Computed values

Cd4 Se3 Te1 (I-42m, #121); derived from a search for surface states (r2SCAN+rVV10) (remark: may differ on a face or cut of like energy); bulk bandgap retention at the surface with a semilocal functional 97 %
Be1 Cd3 Se4 (P-43m, #215); derived from a search for surface states (r2SCAN+rVV10); bulk bandgap retention at the surface with a semilocal functional 96 %
LaP3O9 (C2221); derived from a search for surface states (r2SCAN); bulk bandgap retention at the surface with a semilocal functional 80 %
Ga2 Ge1 Mg1 N4 (I-42m, #121); derived from a search for surface states (r2SCAN); bulk bandgap retention at the surface with a semilocal functional 80 %
ilmenite magnesium titanate; derived from a search for surface states (r2SCAN) (remark: may differ on a face or cut of like energy); bulk bandgap retention at the surface with a semilocal functional 89 %
rock-salt BaS (Fm-3m); derived from a search for surface states (r2SCAN+rVV10); bulk bandgap retention at the surface with a semilocal functional 93 %
ZnBeSi2N4 (Pc); derived from a search for surface states (r2SCAN) (remark: may differ on a face or cut of like energy); bulk bandgap retention at the surface with a semilocal functional 54 %
BaNb₂O₆ (barium metaniobate) (Pmma, #51); derived from a search for surface states (r2SCAN) (remark: may differ on a face or cut of like energy; the crystal distorts in a learned potential); bulk bandgap retention at the surface with a semilocal functional 100 %
Ca5 N6 Si2 (C2/m, #12); derived from a search for surface states (r2SCAN); bulk bandgap retention at the surface with a semilocal functional 56 %
Be1 Hg1 Te2 (I-42d, #122); derived from a search for surface states (r2SCAN+rVV10) (remark: may differ on a face or cut of like energy); bulk bandgap retention at the surface with a semilocal functional 100 %
Ag1 Cd1 In1 S3 (I-42d, #122); derived from a search for surface states (r2SCAN+rVV10) (remark: may differ on a face or cut of like energy); bulk bandgap retention at the surface with a semilocal functional 100 %
MgBeTe2 (I-42d); derived from a search for surface states (r2SCAN) (remark: may differ on a face or cut of like energy); bulk bandgap retention at the surface with a semilocal functional 100 %
AgNbO3 (Cmcm); derived from a search for surface states (r2SCAN) (remark: may differ on a face or cut of like energy; a learned potential puts a cut that couldn't be used 0.12 J/m² lower; the crystal distorts in a learned potential); bulk bandgap retention at the surface with a semilocal functional 85 %